Calculated properties

Formula  Case  Theory  Remark  Result
non-crystalline SiO2 with 4.1 surface OH groups per square nanometer  reaction O-H* + Ru(tmm)(CO)3 → O-Ru(CO)3(tmm·H)* (Ru(tmm)(CO)3 = tricarbonyl(trimethylenemethane)ruthenium) at a full inhibitor layer of octylphosphonic acid (bound by OctPO3H2 + OH* → PC8H18O3* + H2O; 4.1 per nm²), less one molecule per cell,, 1.45 nm² surface unit cell, gas-phase pressure of 10 Pa  transition-state theory on rev-vdW-DF2//r2SCAN+rVV10  not checked against measurements; an unconfirmed saddle; one patch of a glass that a learned potential made; the reference layer relaxed to a lower form; the slab has a lower form; with estimated vibrations  lg(k/s⁻¹) for the reaction starting from the adsorbed state, 250 °C -7.5
Mo(110), with half a layer of O in threefold hollows (2×1)  reaction Ru(EtCp)2 → C14H17Ru* + H* (by C-H scission, on the surface's metal atoms; Ru(EtCp)2 = bis(ethylcyclopentadienyl)ruthenium) at a full inhibitor layer of aniline (bound by aniline → C6H6N* + ½ H2; 3.9 per nm²), less one molecule per cell,, 1.82 nm² cell, gas at 10 Pa  transition-state theory on optB88-vdW//r2SCAN+rVV10  not checked against measurements; assumes that the H is carried off; with estimated vibrations  log₁₀ of the net reaction rate per surface site (s⁻¹) at 150 °C, side reactions ignored -7.2; log₁₀ of the net reaction rate per surface site (s⁻¹) at 250 °C, side reactions ignored -6.0; log₁₀ of the net reaction rate per surface site (s⁻¹) at 350 °C, side reactions ignored -5.2
bare W(110)  HfCl4 adsorbed on a full inhibitor layer of butanal (bound by butanal → C4H7O* + ½ H2; 4.0 per nm²), 1.48 nm² cell  rev-vdW-DF2//r2SCAN+rVV10  not checked against measurements  adsorption energy for molecular (undissociated) adsorption, negative if favourable -0.34 eV
non-crystalline Al2O3 with 7.2 surface OH groups per square nanometer  reaction O-H* + MoO2(acac)2 → O-MoO2(acac)* + Hacac (MoO2(acac)2 = bis(acetylacetonato)dioxomolybdenum) at a full inhibitor layer of bis(dimethylamino)dimethylsilane (bound by SiMe2(NMe2)2 + H* → SiC4H12N* + C2H7N; 1.8 per nm²), in-plane cell area 1.11 nm²  ωB97M-V//r2SCAN+rVV10  not checked against measurements; one patch of a glass that a learned potential made; the slab has a lower form  reaction energy from the separated reactants to the adsorbed products -1.19 eV; overall reaction energy, separated reactants to separated products -0.54 eV
clean (0001) facet of Ru  reaction Ru(acac)2(CO)2 → Ru(acac)2(CO)* + CO* (Ru(acac)2(CO)2 = bis(acetylacetonato)dicarbonylruthenium) at a full inhibitor layer of butanethiol (bound by BuSH → C4H9S* + ½ H2; 5.7 per nm²), less one molecule per cell,, 1.57 nm² surface unit cell, gas-phase pressure of 10 Pa  transition-state theory on rev-vdW-DF2//r2SCAN+rVV10  not checked against measurements; a higher saddle may lie on the way; a product has no bond to the surface, and might desorb; from a constrained structure, not a true saddle; other bonds change too; the inhibitors move aside, over an unknown barrier; the product can fall back, so it assumes a further step that takes 1 s; with estimated vibrations  log₁₀ of the net reaction rate per surface site (s⁻¹) at 150 °C, side reactions ignored -38.9; log₁₀ of the net reaction rate per surface site (s⁻¹) at 250 °C, side reactions ignored -34.5; log₁₀ of the net reaction rate per surface site (s⁻¹) at 350 °C, side reactions ignored -31.5
amorphous MoO3 with 4.1 OH per nm² (a model of molybdenum's native oxide), carrying the product of O-H* + Ru(tmm)(CO)3 → O-Ru(CO)3(tmm·H)*  reaction Ru(CO)3(tmm·H)* + H2 → RuH(CO)3(tmm·H)* + H* (with that H on an atom that held the fragment), in-plane cell area 1.46 nm²  r2SCAN+rVV10  not checked against measurements; one patch of a glass that a learned potential made; the path was followed in a higher electronic state  reaction energy from the separated reactants to the adsorbed products 0.51 eV
hydroxyl-covered (-111) face of monoclinic-phase HfO2 with 2.3 singly coordinated and 2.3 bridging OH species per nm²  reaction Ru(tmm)(CO)3 → Ru(tmm)(CO)2* + CO (Ru(tmm)(CO)3 = tricarbonyl(trimethylenemethane)ruthenium) at a full inhibitor layer of (dimethylamino)trimethylsilane (bound by SiMe3(NMe2) + H* → SiC3H9* + C2H7N; 3.1 per nm²), less one molecule per cell,, 1.31 nm² surface unit cell, gas-phase pressure of 10 Pa  transition-state theory on ωB97M-V//r2SCAN+rVV10  not checked against measurements; the reference layer relaxed to a lower form; with estimated vibrations  lg(k/s⁻¹) for the reaction starting from the adsorbed state, 250 °C -10.0
wurtzite-structure (B4) CoO(0001) with 5.7 bridging OH per nm², standing in for the native oxide of cobalt  reaction HfCl4 → HfCl3* + Cl* at a full inhibitor layer of butylphosphonic acid (bound by BuPO3H2 → PC4H10O3* + H*; 2.8 per nm²), 1.40 nm² surface unit cell, gas-phase pressure of 10 Pa  transition-state theory on optB88-vdW//r2SCAN+rVV10  not checked against measurements; a higher saddle may lie on the way; from a constrained structure, not a true saddle; this method nearly closes the oxide's gap; with estimated vibrations  lg(k/s⁻¹) for the reaction starting from the adsorbed state, 250 °C 7.6
bare cubic TaN(100), distorted  reaction MoCl5 → MoCl4* + Cl* at a full inhibitor layer of bis(dimethylamino)dimethylsilane (bound by SiMe2(NMe2)2 → SiC4H12N* + C2H6N*; 1.3 per nm²), 1.54 nm² cell  r2SCAN+rVV10  its electronic state is in doubt; the ideal slab's distortion is peculiar to this cell  Bader atomic charge of the Mo atom taking part in the reaction, at the transition state 1.21 e; Bader atomic charge of the Cl atom taking part in the reaction, at the transition state -0.68 e
TiN(111):NH (one NH in each N site of the next layer to grow)  (cyclopentadienyl)tris(dimethylamido)hafnium adsorbed, in-plane cell area 0.93 nm²  optB88-vdW//r2SCAN+rVV10  not checked against measurements  adsorption energy for molecular (undissociated) adsorption, negative if favourable -1.11 eV
a-Si3N4 with 4.3 NH2/nm² and 4.3 NH/nm²  reaction N-H* + Ru(dmpd)2 → N-Ru(dmpd)* + Hdmpd (Ru(dmpd)2 = bis(2,4-dimethylpentadienyl)ruthenium), 1.16 nm² surface unit cell, gas-phase pressure of 10 Pa  transition-state theory on optB88-vdW//r2SCAN+rVV10  r2SCAN+rVV10 missed its lab check on sticking probabilities; its edge-sharing tetrahedra may be unusually reactive; one patch of a glass that a learned potential made; the slab has a lower form  log10 of the reaction probability per impingement at T = 250 °C -6.7
hydroxylated monoclinic ZrO2(-111), with 4.5 bridging OH per nm², carrying the product of O-H* + Ru(EtCp)(dmpd) → O-Ru(EtCp)* + Hdmpd  reaction Ru(EtCp)* + H2 → RuH* + EtCpH, in-plane cell area 1.33 nm²  HSE06-D3(BJ)//r2SCAN+rVV10  not checked against measurements; a barrierless path may exist; from a constrained structure, not a true saddle; includes a rearrangement of the surface  reaction barrier from the adsorbed state 0.21 eV
clean (111) facet of Cu  HfCl4 adsorbed on a full inhibitor layer of CF3C2H4SH (bound by CF3C2H4SH → C3H4SF3* + ½ H2; 6.1 per nm²), 1.48 nm² surface unit cell, gas-phase pressure of 10 Pa  transition-state theory on optB88-vdW//r2SCAN+rVV10  not checked against measurements; with estimated vibrations  log10 θeq of the intact molecule at 250 °C, neglecting reactions -8.8
bare NiAl(110) surface  MoF6 adsorbed, 0.92 nm² surface unit cell, gas-phase pressure of 10 Pa  transition-state theory on rev-vdW-DF2//r2SCAN+rVV10  not checked against measurements; the adsorbed molecule has a nearly broken bond  log10 θeq of the intact molecule at 250 °C, neglecting reactions 0.0
H-passivated Si(110) surface, one H on each outermost Si atom, against amorphous SiO2 with an OH density of 4.1 per nm²  initial uptake of (cyclopentadienyl)tris(dimethylamido)hafnium with no inhibitor, p_precursor = 10 Pa  transition-state theory on rev-vdW-DF2//r2SCAN+rVV10 (no better than guessing on published processes)  this method missed its lab check on sticking probabilities; first steps on ideal surfaces, not a film's selectivity; one patch of a glass that a learned potential made; the slab has a lower form; this approach missed its lab check on selectivity; uptake on H-terminated Si(110) may be too high  decimal logarithm of the uptake-rate ratio H:Si(110) to SiO2 at 150 °C -8.6; decimal logarithm of the uptake-rate ratio H:Si(110) to SiO2 at 250 °C -8.2; decimal logarithm of the uptake-rate ratio H:Si(110) to SiO2 at 350 °C -7.9
4H-SiC(0001) with 1 ML of H (one atop each surface Si)  (1-ethyl-1,4-cyclohexadiene)(ethylbenzene)ruthenium adsorbed, in-plane cell area 0.98 nm²  optB88-vdW//r2SCAN+rVV10  not checked against measurements; crowded by its periodic images; on the hexagonally stacked one of this polytype's two terraces  adsorption energy for molecular (undissociated) adsorption, negative if favourable -1.01 eV
bare Pt(111)  reaction HfCl4 → HfCl3* + Cl* at a full inhibitor layer of trimethoxy(propyl)silane (bound by Si(nPr)(OMe)3 → SiC6H15O3* + ½ H2; 1.8 per nm²), 1.67 nm² cell, gas at 10 Pa  transition-state theory on r2SCAN+rVV10  not checked against measurements; from a constrained structure, not a true saddle; the top may be a constrained point on the way into the layer; with estimated vibrations  lg(k_rev/s⁻¹), T = 250 °C 8.6
amorphous WO3 with 4.1 OH per nm² (a model of tungsten's native oxide)  reaction O-H* + MoCl5 → O-MoCl4* + HCl at a full inhibitor layer of ethanol (bound by EtOH + OH* → C2H5O* + H2O; 3.4 per nm²), less one molecule per cell,, 1.46 nm² cell  rev-vdW-DF2//r2SCAN+rVV10  not checked against measurements; a lower path may exist; from a constrained structure, not a true saddle; one patch of a glass that a learned potential made; the products lie above the transition state  TS energy relative to separated reactants 0.23 eV; transition-state destabilization by the inhibitor (positive if raised), inhibited minus uninhibited surface at their respective best sites 0.33 eV
Cl-terminated Si(100)-(2×1), one Cl per surface dimer atom  tetrakis(ethylmethylamido)hafnium adsorbed, in-plane cell area 1.18 nm²  rev-vdW-DF2//r2SCAN+rVV10  not checked against measurements; an electron probably moves on adsorption; crowded by its periodic images  adsorption energy for molecular (undissociated) adsorption, negative if favourable -0.70 eV
bare C54 TiSi2(001) surface  reaction [C5H4N]* + HfCl4 → Cl* + [C5H4N]HfCl3* at a full inhibitor layer of pyridine (bound by pyridine → C5H4N* + H*; 3.8 per nm²), less one molecule per cell,, 1.57 nm² surface unit cell, gas-phase pressure of 10 Pa  transition-state theory on optB88-vdW//r2SCAN+rVV10  not checked against measurements; a lower path may exist; from a constrained structure, not a true saddle; the slab has a lower form; the top may be a constrained point on the way into the layer; with estimated vibrations  lg(k/s⁻¹) for the reaction starting from the adsorbed state, 250 °C -5.5
bare Cu(111) surface versus the β-Si3N4(0001) surface with 6.0 OH per nm² and 6.0 NH per nm²  initial uptake of (cyclopentadienyl)trimethoxohafnium with no inhibitor, p_precursor = 10 Pa  transition-state theory on rev-vdW-DF2//r2SCAN+rVV10 (no better than guessing on published processes)  this method missed its lab check on sticking probabilities; first steps on ideal surfaces, not a film's selectivity; the limits are for a further step that takes 1 s or no time; the slab has a lower form; this approach missed its lab check on selectivity  lower limit of log10(uptake rate on Cu(111) / uptake rate on hydroxylated Si3N4) at 350 °C -5.5
disordered RuO2 layer on Ru(0001), with 3.8 OH per nm² (a model of ruthenium's native oxide)  reaction Ru(tmm)(CO)3 → Ru(tmm)(CO)2* + CO (Ru(tmm)(CO)3 = tricarbonyl(trimethylenemethane)ruthenium) at a full inhibitor layer of acetylacetone (enol) (bound by Hacac + OH* → C5H7O2* + H2O; 2.5 per nm²), 1.57 nm² cell, gas at 10 Pa  transition-state theory on rev-vdW-DF2//r2SCAN+rVV10  not checked against measurements; from a constrained structure, not a true saddle; its electronic state is in doubt; one patch of a glass that a learned potential made; the constraint may raise the top; the true top may be higher; with estimated vibrations  log₁₀ of the net reaction rate per surface site (s⁻¹) at 150 °C, side reactions ignored -13.1; log₁₀ of the net reaction rate per surface site (s⁻¹) at 250 °C, side reactions ignored -10.8; log₁₀ of the net reaction rate per surface site (s⁻¹) at 350 °C, side reactions ignored -9.2